DFT results

r²SCAN+rVV10 run on Cu₂CdGeSe₄ [Pmn2₁, #31] finished: E_form = -0.40 eV atom⁻¹
r²SCAN run on (1 0 0)-oriented YCuAs₂ surface [I4/mmm, #139], film 5.8 angstroms in thickness finished: ⟨d_NN⟩ = 2.579 angstrom, slab thickness between the outermost nuclei = 4.845 angstrom, minimum atomic pair distance r_min = 2.341 angstrom
MS-B86bl run on (112̄0)-oriented BaCu₂Se₂ surface [P3̄m1, #164], film 10.4 angstroms in thickness (remark: doubtful: it includes the strain energy of another functional's geometry) finished: surface energy σ = 0.15 J m-2
HSE06 run on Au₁₀Zn₂Bi [P1̄, #2], neutral C interstitial, 26 atoms/cell finished: density of states within about 0.4 eV of the Fermi energy = 0.258 states/eV per atom
PBEsol run on Na₃Li₂SbO₅ [Cm, #8] finished: ΔH_mix relative to Li₅SbO₅ (C2/m) and Na₅SbO₅ (C2/m) = 34.41 meV atom⁻¹
r²SCAN run on CaLa₂O₄ [Fd3̄m, #227], substitutional Cl impurity at the O site, 1-in-16 replacement finished: cell spin magnetic moment = 1 μB, highest spin moment of any atom = 0.097 μB
PBEsol+SOC run on Si₂C [I4̄m2, #119] finished: density of states within about 0.4 eV of the Fermi energy = 0.210 states/eV per atom
HISS run on SbAsO3 [P21/c], sheet, 1 layer finished: theoretical direct band gap = 5.856 eV
HISS run on (0 0 1)-oriented Y₅InTe₄ surface [I4/m, #87], film 9.1 angstroms in thickness finished: work function φ = 3.10 eV
r²SCAN run on LaY4Se5 [R-3m], neutral Se interstitial, 30-atom cell finished: maximum host-atom displacement = 1.448 angstrom
LDA run on YBiO₂I₂ [P4mm, #99] (remark: without LO-TO splitting) finished: maximum zone-center phonon frequency (no LO-TO splitting) = 483 cm⁻¹
r²SCAN+SOC run on Nb₅Se₄ [I4/m, #87] (remark: doubtful: the average over energy may be far from the value at the Fermi level itself, and can even change the other way) finished: density of states within about 0.4 eV of the Fermi energy = 0.528 states/eV per atom
PBEsol run on (0 1 0)-oriented AgTlS surface [Pnma, #62], film 8.7 angstroms in thickness finished: E_vac − E_VBM = 5.07 eV
LDA run on NbMoS₄ [Cm, #8], 2D form, 1-layer finished: density of states within about 0.2 eV of the Fermi energy = 0.561 states/eV per atom
r²SCAN+SOC run on (1 0 0)-oriented TaIr₅ surface [Cmmm, #65], film 7.7 angstroms in thickness finished: work function φ = 5.13 eV
r²SCAN+rVV10 run on double perovskite Ba2YSbO6 [Fm-3m], Mo substituting for Sb, 1 in 4 finished: cell spin magnetic moment = 1 μB, highest spin moment of any atom = 0.610 μB
PET-MAD-S 1.6 (machine-learned potential) run on RbNaPb2SbAs [Cm] finished: modulus of rigidity (Hill average) = 13.24 GPa, E_VRH = 33.13 GPa, max. Γ phonon freq. (computed cell) = 168.8 cm⁻¹, ΔH_mix relative to RbNaPb₂As₂ (P3m1) and RbNaPb₂Sb₂ (P3m1) = 7.716 meV atom⁻¹, Poisson's ratio (Voigt–Reuss–Hill average) = 0.251, polycrystalline longitudinal elastic wave velocity v_l = 2.616 km s⁻¹
r²SCAN run on LiMoOsAl [F4̄3m, #216] finished: density of states within about 0.4 eV of the Fermi energy = 0.180 states/eV per atom
r²SCAN run on (0 1 0)-oriented RbNbS₃ surface [Cmc2₁, #36], film 18.2 angstroms in thickness (remark: doubtful: it includes the strain energy of another functional's geometry) finished: surface energy σ = 0.14 J m-2
vdW-DF3-opt2 run on NbWSnS₆ [Cm, #8], 2D form, 2 ML finished: work function φ = 6.00 eV
MS-B86bl run on Au₃Ag₂In₃ [C2/m, #12], substitutional Pb impurity at the In site (next to 4 Ag and 6 Au), 1-in-9 replacement finished: density of states within about 0.4 eV of the Fermi energy = 0.299 states/eV per atom
HISS+SOC run on (0 1 0)-oriented Li₃TaO₄ surface [C2/m, #12], film 4.6 angstroms in thickness finished: E_vac − E_VBM = 7.41 eV
EV93 run on HfTiSe₃Te [P2₁/m, #11], neutral Cu interstitial, 24 atoms/cell finished: density of states within about 0.4 eV of the Fermi energy = 0.434 states/eV per atom
PBEsol+U run on KBaVF₆ [P3m1, #156] finished: highest spin moment of any atom = 1.876 μB